Simulation summary

crystal  symmetry  system  functional  remark  result
CaCr₂O₈Sr  #119  (100) face, 11.1 Å thick film  r2SCAN+rVV10  -  ionization energy 7.54 eV
Sr2PdAuIn4  Amm2  (010) surface, 11.4 Å film  HSEsol  doubtful: it includes the strain energy of another functional's geometry  specific surface energy 0.96 J/m^2
Cu2HgSnTe4  I-42m  Se substituting for Hg, 1 in 4  DFT (PBEsol)  -  energy of substitution 1.40 eV
Ag₄Cu₂Pt₃  #44  -  r2SCAN meta-GGA  -  crystal density 13.75 g/cm^3; average nearest-neighbor distance ⟨d_NN⟩ 2.744 Å; a 3.894 Å; cell parameter along the b axis 8.416 Å; lattice parameter c 8.431 Å; average distance from Pt to its 12 nearest neighbors 2.783 Å
MoNb₄  #87  (100) face, 10.9 Å thick film  optB88-vdW  doubtful: it includes the strain energy of another functional's geometry  specific surface energy 2.80 J/m^2
Al₃Ga₂P₃Sb₂  #8  Zn atom occupying a Ga lattice site (site 1 of 2), 1 of 6 replaced  DFT (PBEsol)  -  calculated largest energy gap near the Fermi level 0.532 eV; calculated gap between the highest occupied and lowest unoccupied levels 0.000 eV
Bi₂Se₂Te  #71  (100) face, 10.6 Å thick film  r2SCAN meta-GGA  -  specific surface energy 0.42 J/m^2
C₅Si₂TiW₂  #156  Sb atom occupying a Si lattice site (site 2 of 2), 1 of 8 replaced  BLYP  -  density of states within about 0.4 eV of the Fermi energy 0.401 states/eV per atom